Computed values

[transition-state theory on PBEsol] single F adatom on clean GaN(10-10) (remark: the same calculation in r2SCAN+rVV10 missed its lab check on barriers; the prefactor is assumed, and may be tenfold off): k_hop,2 per path, second-easiest direction (T = 25 °C) = 1.1e-24 s⁻¹, k_hop,2 per path, second-easiest direction (T = 100 °C) = 3.3e-17 s⁻¹, k_hop,2 per path, second-easiest direction (T = 250 °C) = 1.2e-08 s⁻¹, k_hop,2 per path, second-easiest direction (T = 400 °C) = 0.00073 s⁻¹
[transition-state theory on rev-vdW-DF2 with r2SCAN+rVV10's prefactor] single C adatom on clean AlN(10-10) (remark: the same calculation in r2SCAN+rVV10 missed its lab check on barriers; the program warned about an electronic state): k_hop,2 per path, second-easiest direction (T = 25 °C) = 4.9e-29 s⁻¹, k_hop,2 per path, second-easiest direction (T = 100 °C) = 9.9e-21 s⁻¹, k_hop,2 per path, second-easiest direction (T = 250 °C) = 3.1e-11 s⁻¹, k_hop,2 per path, second-easiest direction (T = 400 °C) = 5.7e-06 s⁻¹
[transition-state theory on r2SCAN+rVV10] a single Cu adatom on Cu(110) under 1.5% of biaxial compression (remark: not checked against measurements): k_hop,2 per path, second-easiest direction (T = 25 °C) = 3.9e-10 s⁻¹, k_hop,2 per path, second-easiest direction (T = 100 °C) = 1e-05 s⁻¹, k_hop,2 per path, second-easiest direction (T = 250 °C) = 1.1 s⁻¹, k_hop,2 per path, second-easiest direction (T = 400 °C) = 720 s⁻¹
[transition-state theory on r2SCAN+rVV10] a single Ru adatom on W(110), with half a layer of O in threefold hollows (2×1) (remark: this method missed its lab check on barriers; the adatom is metastable, as it's lower once it enters or rearranges the surface; a lower route may have been missed): k_hop,2 per path, second-easiest direction (T = 25 °C) = 7e-12 s⁻¹, k_hop,2 per path, second-easiest direction (T = 100 °C) = 3.9e-07 s⁻¹, k_hop,2 per path, second-easiest direction (T = 250 °C) = 0.10 s⁻¹, k_hop,2 per path, second-easiest direction (T = 400 °C) = 100 s⁻¹
[transition-state theory on RPBE with r2SCAN+rVV10's prefactor] a single H adatom on Mo(110) (remark: the same calculation in r2SCAN+rVV10 missed its lab check on barriers): k_hop,2 per path, second-easiest direction (T = 25 °C) = 1.2e+10 s⁻¹, k_hop,2 per path, second-easiest direction (T = 100 °C) = 5.2e+10 s⁻¹, k_hop,2 per path, second-easiest direction (T = 250 °C) = 2.7e+11 s⁻¹, k_hop,2 per path, second-easiest direction (T = 400 °C) = 6.8e+11 s⁻¹
[transition-state theory on HSE06//r2SCAN+rVV10 with r2SCAN+rVV10's prefactor] single Cu adatom on clean InAs(110) (remark: the same calculation in r2SCAN+rVV10 missed its lab check on barriers; the adatom is metastable, as it's lower once it enters or rearranges the surface): k_hop,2 per path, second-easiest direction (T = 25 °C) = 0.89 s⁻¹, k_hop,2 per path, second-easiest direction (T = 100 °C) = 270 s⁻¹, k_hop,2 per path, second-easiest direction (T = 250 °C) = 170000 s⁻¹, k_hop,2 per path, second-easiest direction (T = 400 °C) = 6.4e+06 s⁻¹
[transition-state theory on RPBE with PBEsol's prefactor] Ir adatom on Ru(10-10) (remark: the same calculation in r2SCAN+rVV10 missed its lab check on barriers; the slab's magnetism may be an artefact): k_hop,2 per path, second-easiest direction (T = 25 °C) = 2.9e-07 s⁻¹, k_hop,2 per path, second-easiest direction (T = 100 °C) = 0.0017 s⁻¹, k_hop,2 per path, second-easiest direction (T = 250 °C) = 33 s⁻¹, k_hop,2 per path, second-easiest direction (T = 400 °C) = 7900 s⁻¹
[transition-state theory on r2SCAN+rVV10] single In adatom on clean InP(110) (remark: this method missed its lab check on barriers): k_hop,2 per path, second-easiest direction (T = 25 °C) = 1300 s⁻¹, k_hop,2 per path, second-easiest direction (T = 100 °C) = 85000 s⁻¹, k_hop,2 per path, second-easiest direction (T = 250 °C) = 1e+07 s⁻¹, k_hop,2 per path, second-easiest direction (T = 400 °C) = 1.5e+08 s⁻¹